DFT results

| crystal | symmetry | system | method | result |
|---|---|---|---|---|
| triclinic CaPS4 | P-1 | - | r²SCAN+rVV10 | overall nucleus-to-nucleus thickness of the 2D sheet 4.39 Å; interlayer spacing in the crystal 5.88 Å; closest atomic contact between neighboring layers 3.35 Å |
| AsTeAt | P3m1 | - | r²SCAN+rVV10 | overall nucleus-to-nucleus thickness of the 2D sheet 3.53 Å; monolayer strain on release from the crystal -0.2 %; interlayer spacing in the crystal 6.82 Å; closest atomic contact between neighboring layers 4.04 Å |
| LuSI | Pmmn | - | r²SCAN+rVV10 | overall nucleus-to-nucleus thickness of the 2D sheet 6.51 Å; interlayer spacing in the crystal 9.08 Å; closest atomic contact between neighboring layers 4.21 Å |
| tetragonal CeBiNSe2 | P4/nmm | - | r²SCAN+rVV10 | overall nucleus-to-nucleus thickness of the 2D sheet 11.84 Å; monolayer strain on release from the crystal -0.4 %; interlayer spacing in the crystal 14.67 Å; closest atomic contact between neighboring layers 3.48 Å |
| orthorhombic YInS3 | Ama2 | - | r²SCAN+rVV10 | overall nucleus-to-nucleus thickness of the 2D sheet 7.53 Å; interlayer spacing in the crystal 10.29 Å; closest atomic contact between neighboring layers 3.51 Å |
| As2O3 | P21 | layer: kind 2 of 2 | r²SCAN+rVV10 | overall nucleus-to-nucleus thickness of the 2D sheet 2.11 Å; interlayer spacing in the crystal 4.31 Å; closest atomic contact between neighboring layers 2.89 Å |
| rhombohedral CaNi | R-3m | - | r²SCAN+rVV10 | overall nucleus-to-nucleus thickness of the 2D sheet 3.59 Å; monolayer strain on release from the crystal 1.7 %; interlayer spacing in the crystal 7.32 Å; closest atomic contact between neighboring layers 4.20 Å |
| trigonal FeMoTe2 | P3m1 | - | r²SCAN+rVV10 | overall nucleus-to-nucleus thickness of the 2D sheet 3.68 Å; interlayer spacing in the crystal 6.93 Å; closest atomic contact between neighboring layers 3.93 Å |
| Ga2S3 | Cmc21 | - | r²SCAN+rVV10 | overall nucleus-to-nucleus thickness of the 2D sheet 6.79 Å; interlayer spacing in the crystal 9.29 Å; closest atomic contact between neighboring layers 3.74 Å |
| BaSrAu | P3m1 | - | r²SCAN+rVV10 | overall nucleus-to-nucleus thickness of the 2D sheet 3.33 Å; monolayer strain on release from the crystal 1.1 %; interlayer spacing in the crystal 7.37 Å; closest atomic contact between neighboring layers 4.70 Å |
| monoclinic TcSO6F | P21/c | - | r²SCAN+rVV10 | overall nucleus-to-nucleus thickness of the 2D sheet 5.94 Å; interlayer spacing in the crystal 6.75 Å; closest atomic contact between neighboring layers 2.75 Å |
| orthorhombic RbH2SeI | Pmma | - | r²SCAN+rVV10 | overall nucleus-to-nucleus thickness of the 2D sheet 7.28 Å; interlayer spacing in the crystal 5.87 Å; closest atomic contact between neighboring layers 2.74 Å |
| rhombohedral SrCa3Br8 | R-3m | - | r²SCAN+rVV10 | overall nucleus-to-nucleus thickness of the 2D sheet 3.15 Å; monolayer strain on release from the crystal -0.6 %; interlayer spacing in the crystal 6.17 Å; closest atomic contact between neighboring layers 3.90 Å |
| orthorhombic VOBr2 | Immm | - | r²SCAN+U+rVV10 | overall nucleus-to-nucleus thickness of the 2D sheet 3.57 Å; interlayer spacing in the crystal 6.37 Å; closest atomic contact between neighboring layers 3.81 Å |
| monoclinic MnOCl | P21/m | - | r²SCAN+U+rVV10 | overall nucleus-to-nucleus thickness of the 2D sheet 5.18 Å; interlayer spacing in the crystal 7.78 Å; closest atomic contact between neighboring layers 3.59 Å |
| monoclinic Co2RuTa4Se12 | C2/m | - | r²SCAN+rVV10 | overall nucleus-to-nucleus thickness of the 2D sheet 5.21 Å; monolayer strain on release from the crystal -0.2 %; interlayer spacing in the crystal 6.63 Å; closest atomic contact between neighboring layers 3.53 Å |
| rhombohedral GdHIF | R-3m | - | r²SCAN+rVV10 | overall nucleus-to-nucleus thickness of the 2D sheet 7.83 Å; monolayer strain on release from the crystal 0.0 %; interlayer spacing in the crystal 11.36 Å; closest atomic contact between neighboring layers 4.20 Å |
| orthorhombic P | Pmna | - | r²SCAN+rVV10 | overall nucleus-to-nucleus thickness of the 2D sheet 2.09 Å; interlayer spacing in the crystal 5.68 Å; closest atomic contact between neighboring layers 3.63 Å |
| CuP4S3Br | P-1 | - | r²SCAN+rVV10 | overall nucleus-to-nucleus thickness of the 2D sheet 16.09 Å; interlayer spacing in the crystal 15.08 Å; closest atomic contact between neighboring layers 3.52 Å |
| CuGeO3 | C2/m | - | r²SCAN+rVV10 | overall nucleus-to-nucleus thickness of the 2D sheet 6.27 Å; interlayer spacing in the crystal 6.66 Å; closest atomic contact between neighboring layers 2.69 Å |
| monoclinic MgV2Cl6 | C2/m | - | r²SCAN+U+rVV10 | overall nucleus-to-nucleus thickness of the 2D sheet 2.78 Å; monolayer strain on release from the crystal 0.0 %; interlayer spacing in the crystal 5.80 Å; closest atomic contact between neighboring layers 3.68 Å |
| orthorhombic ScInS3 | Cmc21 | - | r²SCAN+rVV10 | overall nucleus-to-nucleus thickness of the 2D sheet 7.17 Å; interlayer spacing in the crystal 9.51 Å; closest atomic contact between neighboring layers 3.75 Å |
| monoclinic LaYC | C2/m | - | r²SCAN+rVV10 | overall nucleus-to-nucleus thickness of the 2D sheet 3.02 Å; interlayer spacing in the crystal 6.38 Å; closest atomic contact between neighboring layers 4.09 Å |
| trigonal InZrS2 | P3m1 | - | r²SCAN+rVV10 | overall nucleus-to-nucleus thickness of the 2D sheet 5.74 Å; monolayer strain on release from the crystal 0.5 %; interlayer spacing in the crystal 8.64 Å; closest atomic contact between neighboring layers 3.44 Å |
| trigonal SmYGeI2 | P3m1 | - | r²SCAN+rVV10 | overall nucleus-to-nucleus thickness of the 2D sheet 7.19 Å; monolayer strain on release from the crystal 0.0 %; interlayer spacing in the crystal 10.65 Å; closest atomic contact between neighboring layers 4.25 Å |
| monoclinic NbNi2Te2Se | P21/m | - | r²SCAN+rVV10 | overall nucleus-to-nucleus thickness of the 2D sheet 3.81 Å; interlayer spacing in the crystal 6.75 Å; closest atomic contact between neighboring layers 3.85 Å |
| rhombohedral Pb2SeI2 | R-3m | - | r²SCAN+rVV10 | overall nucleus-to-nucleus thickness of the 2D sheet 7.35 Å; monolayer strain on release from the crystal 0.0 %; interlayer spacing in the crystal 10.66 Å; closest atomic contact between neighboring layers 4.19 Å |
| rhombohedral V2CAs2 | R-3m | - | r²SCAN+rVV10 | overall nucleus-to-nucleus thickness of the 2D sheet 6.05 Å; monolayer strain on release from the crystal 0.0 %; interlayer spacing in the crystal 9.66 Å; closest atomic contact between neighboring layers 3.99 Å |
| monoclinic Nb2NiSe2S4 | C2/m | - | r²SCAN+rVV10 | overall nucleus-to-nucleus thickness of the 2D sheet 3.53 Å; interlayer spacing in the crystal 5.99 Å; closest atomic contact between neighboring layers 3.41 Å |
| trigonal Hf(SeO4)2 | P-3m1 | - | r²SCAN+rVV10 | overall nucleus-to-nucleus thickness of the 2D sheet 6.87 Å; monolayer strain on release from the crystal 0.0 %; interlayer spacing in the crystal 6.04 Å; closest atomic contact between neighboring layers 3.11 Å |
| Ti2TeS3 | Pm | - | r²SCAN+rVV10 | overall nucleus-to-nucleus thickness of the 2D sheet 3.26 Å; monolayer strain on release from the crystal 0.0 %; interlayer spacing in the crystal 6.22 Å; closest atomic contact between neighboring layers 3.62 Å |
| C8H4CaO4 | P21/c | - | r²SCAN+rVV10 | overall nucleus-to-nucleus thickness of the 2D sheet 12.69 Å; monolayer strain on release from the crystal 0.0 %; interlayer spacing in the crystal 12.65 Å; closest atomic contact between neighboring layers 2.45 Å |